Calculated properties

LDA (VASP, on a learned potential's structure) run on Σ5(210) boundary of copper with its most spacious atomic site left vacant in a cell enlarged by a factor of 2 finished: segregation energy per defect = 0.182 eV, grain-boundary energy γGB = 1.99 J/m²
r²SCAN (CP2K, relaxed) run on Ge migration along Si⁴⁺-N-Si⁴⁺ (N substituting for O) in amorphous SiO2 (model G, across site 21, Si-O-Si angle 130°) finished: reaction energy ΔE for the diffusion step = -2.04 eV, diffusion barrier = 0.16 eV
PET-MAD (a learned potential) run on P hop at Si(110)/SiO2 (interface model A, ε = +4.4%, path C→O→Si⁴⁺, C in place of Si³⁺, across bridge 19, θ(Si-O-Si) = 143°) finished: reaction energy ΔE for the diffusion step = 3.45 eV, diffusion barrier = 4.08 eV
PET-MAD (a learned potential) run on Si(110)/SiO2 interface model A at -1.2% strain with N migrating along CH2-Si(IV)-CH2 around site 4 (CH2 substituted for both O atoms, Si-O-Si angles 128° and 177°) finished: reaction energy ΔE for the diffusion step = 0.409 eV, diffusion barrier = 1.73 eV
PET-MAD (a learned potential) run on Σ13(320) grain boundary in molybdenum with sulfur occupying interstice 1, the host atom at the expanded site replaced by sulfur and that at the compressed site removed finished: segregation energy per defect = -1.76 eV, grain-boundary energy γGB = 0.507 J/m², GB expansion eGB = 0.923 Å
PET-MAD (a learned potential) run on Si jump along the B–Si(III)–O linkage at the Si(001)–SiO2 interface (B on the Si(0) site, model A, entry no. 25, Si–Si distance of 2.34 Å, Si–O–Si angle of 140°) finished: reaction energy ΔE for the diffusion step = -0.326 eV, diffusion barrier = 0.727 eV
PET-MAD (a learned potential) run on O hopping along Si⁰-Si²⁺-O at a Si(001)/SiO2 interface, model A (entry 30: Si-Si 2.39 Å, Si-O-Si 141°) at +5.0% strain finished: reaction energy ΔE for the diffusion step = 4.89 eV, diffusion barrier = 5.00 eV
OrbMol (a learned potential, on PBE0 structures) run on reaction between H3Si-OH and two molecules of HF finished: ΔE‡ = -0.023 eV, ΔE_rxn = -0.436 eV
r²SCAN (VASP, relaxed, k points: 4) run on arsenic impurity occupying silicon site 1 in plane 4, surrounded by 4 Si, at an amorphous Zr0.50Si0.50 contact on silicon (sample 1) finished: dopant segregation energy referenced to the bulk = -0.545 eV, n-SBH change = -0.814 eV, volume expansion caused by the dopant = 0.918 Å^3
r²SCAN (our DFT code, on a learned potential's structure) run on a (10-14) grain boundary in Ru, second form, with C in hole 2 and C for its roomy atom finished: specific resistance = 0.782 fΩ m²
PET-MAD (a learned potential, unrelaxed) run on As for Si in the film (site 10, with 6 Ti and 3 Si as neighbours) at a contact of amorphous Ti0.50Si0.50 on Si, sample 14 finished: dopant segregation energy referenced to the bulk = 0.119 eV
r²SCAN (VASP, relaxed) run on a-Ni0.50(Si,Ge)0.50/Si0.5Ge0.5 contact sample #3 with Si-site In (plane 2, site #3, neighbors 2 × Ni, 2 × Ge, 2 × Si) finished: dopant segregation energy referenced to the bulk = -0.413 eV, n-SBH change = -0.0312 eV, volume expansion caused by the dopant = 6.06 Å^3
PET-MAD (a learned potential) run on Si migration along the Si⁰-Si²⁺-O path at the Si(110)/SiO2 interface (model D, entry 3, Si-Si bond length 2.34 Å, Si-O-Si bond angle 123°) finished: reaction energy ΔE for the diffusion step = -0.723 eV, diffusion barrier = 0.869 eV
PET-MAD (a learned potential, unrelaxed) run on sample 13 of the a-Ti0.50(Si,Ge)0.50/Si0.5Ge0.5 contact stack with Ga-for-Ge substitution in the amorphous layer (site 1, local environment: 5 Ti, 1 Ge) finished: dopant segregation energy referenced to the bulk = -0.0551 eV
PET-MAD (a learned potential) run on a Σ5(310) grain boundary in W with Si for its tight atom finished: segregation energy per defect = -0.398 eV, GB expansion eGB = 1.12 Å
r²SCAN (VASP, relaxed) run on B for Si in plane 3 (site 1, with 4 Si as neighbours) at a contact of amorphous Co0.50Si0.50 on Si, sample 4 finished: dopant segregation energy referenced to the bulk = -0.404 eV, n-SBH change = 0.508 eV, volume expansion caused by the dopant = -11.4 Å^3